Simulation summary

r²SCAN+rVV10 predicts that I4/mcm Mo2B(211) on Fm-3m ScSb(100) has a work of interfacial separation of 2.67 J/m2, a shortest nearest-neighbor distance across the interface of 2.32 Å and a contact potential difference Φ(film) − Φ(substrate) of 0.42 eV. r²SCAN+rVV10 gives YGa2(0001) [P6/mmm]/ZrSiSe(001) [P4/nmm] a work of interfacial separation of 2.07 J/m2, a shortest nearest-neighbor distance across the interface of 2.83 Å and a contact potential difference Φ(film) − Φ(substrate) of -1.17 eV. r2SCAN predicts that Nb on top of AlP(110) has an interfacial energy of 0.47 J/m2. r²SCAN+rVV10 predicts that V2B3(010) [Cmcm]/Ta3I7(001) [Cmce] (remark: this method failed a lab check: work of separation) has a work of interfacial separation of 0.78 J/m2. r²SCAN+rVV10 gives ZnF2(110) [P4_2/mnm]/GaSb(110) [F-43m] a work of interfacial separation of 0.35 J/m2, a shortest nearest-neighbor distance across the interface of 2.10 Å and an interface dipole (ID) of 0.72 eV. r²SCAN+rVV10 predicts that Pt2Si(100) with an Os(0001) overlayer has a work of separation (WoS) of 4.13 J/m2, a work of adhesion (limited to the metal's work of cohesion) of 4.13 J/m2, a contact angle (CA) of 82 degrees and an interface spacing of 2.12 Å. r²SCAN+rVV10 predicts that a vertical SnSe/PtSe2 heterostructure of monolayers has an E_bind of 21.18 meV/Å^2, an interlayer separation of 3.22 Å and an interfacial dipole shift of -0.288 eV. r²SCAN with HSE06 band edges gives RhSi on top of Si(110), with interfacial Ti (remark: this method failed its lab check) an n-type SBH of 0.49 eV and a p-type SBH of 0.63 eV. r²SCAN+rVV10 with HSE06 band edges gives a Gd2BiO2(103) [I4/mmm] contact to BaGeO3(001) [P2_12_12_1] (remark: this method failed a lab check: a barrier's change between two metals on one substrate; 4f levels left out) an n-type SBH of 0.06 eV and a p-type SBH of 5.44 eV. r²SCAN+rVV10 with HSE06 band edges predicts that a Pd13Te3(100) [Fd-3m] contact to TiO2(100) [P4_2/mnm] (remark: this method failed a lab check: a barrier's change between two metals on one substrate) has an n-type SBH of 0.48 eV and a p-type SBH of 2.90 eV. r²SCAN+rVV10 gives N-ended ε-TaN-structured TaN(11−21) with a Re(0001) overlayer a work of separation (WoS) of 3.77 J/m2, a work of adhesion (limited to the metal's work of cohesion) of 3.77 J/m2, a contact angle (CA) of 80 degrees and an interface spacing of 1.18 Å. r²SCAN+rVV10 with HSE06 band edges predicts that a NiSi(001) [Pnma] contact to GeAsSe(001) [Pnna] (remark: this method failed a lab check: a barrier's change between two metals on one substrate) has an n-type SBH of 1.20 eV and a p-type SBH of 1.08 eV. HSE06 predicts that WSi2(110)/Si(111) contact with Al dopant atoms on interfacial Si sites (1.95×10¹⁴ per cm²) (remark: the contact is strongly strained; an idealized interface; the same calculation in r2SCAN failed its lab check) has a relative energy E_rel on an interior Si lattice site (main interface site taken as zero) of 1.45 eV, an energy for Si-site substitution in the third atomic layer of Si with respect to the main interfacial site of 1.12 eV, an energy change on moving the impurity from the main interface site to the Si site in the second atomic layer of WSi2 of 0.00 eV and an energy at the Si site in bulk WSi2 relative to the main interface site of 0.42 eV. r²SCAN+rVV10 gives GaN(11−20) with a Pt(001) overlayer an interface spacing of 2.00 Å. r²SCAN+rVV10 predicts that BaCu2O2(001) [I4_1/amd]/BaZrO3(100) [Pm-3m] has a work of interfacial separation of 2.34 J/m2, a shortest nearest-neighbor distance across the interface of 2.05 Å and an interface dipole (ID) of -0.81 eV. HSE06 predicts that C in place of As at the interface of Ag(110) on GaAs(110) (2.2×10¹⁴ per cm²) (remark: a lone dopant may differ; an idealized interface; the same calculation in r2SCAN failed its lab check on Si and Ge) has an electron Schottky barrier height of 1.05 eV and a φB,p of 0.30 eV.